Computed values

Compound	Space group	Functional	Magnitude of the valence-band spin splitting [meV]	Valence-band spin-splitting strength α$_{v}$ [eV Å]	Conduction band spin-splitting energy [meV]	Conduction-band spin-splitting constant α [eV Å]
trigonal Cs$_{3}$AgTe$_{2}$O$_{8}$	P-3m1	r2SCAN + SOC	0.00	0.00	0.00	0.00